DFT results

[MACE-MPA-0 (machine-learned potential)] InGaBi2 (Amm2): V/N = 35.7 Å³/atom
[PBEsol] Ba3SnTe4 (Pmm2): V/N = 39.9 Å³/atom